Calculations on an N atom (bonded to C and N) of intact adsorbed 1,2,4-triazole on dehydrated amorphous SiO2 surface exposing strained silicon atoms and bearing 1.4 free OH groups per square nanometer (adsorption density 0.69 nm⁻²) with r2SCAN ΔSCF on r2SCAN+rVV10 geometries (remark: not checked against measurements; one small patch, and a learned potential made the glass; the surface is metastable, as it has a lower form; less sure, as electrons probably drifted into a level that the hole pulls down) yield a core-level N 1s binding-energy shift (relative to N bonded to C and N in gaseous triazole) of 1.47 eV and a final-state (screening) part of the N 1s shift (relative to N bonded to C and N in gaseous triazole) of -0.77 eV.
With RPBE ΔSCF on r2SCAN+rVV10 geometries, we obtain for an N atom (bonded to 2 C and Hf; one of 2 alike) of intact adsorbed HfCp(NMe2)3 on Ru(0001)-p(2×2)-O (θ = 1/4, hcp sites) (adsorption density 0.99 nm⁻²) (remark: not checked against measurements; the hole is probably overscreened in this small cell) a chemical shift ΔE_b of the N 1s core level, vacuum-referenced by adding the adsorbate-free surface's work function, relative to N bound to 2 C and Hf in an isolated HfCp(NMe2)3 molecule of 0.11 eV.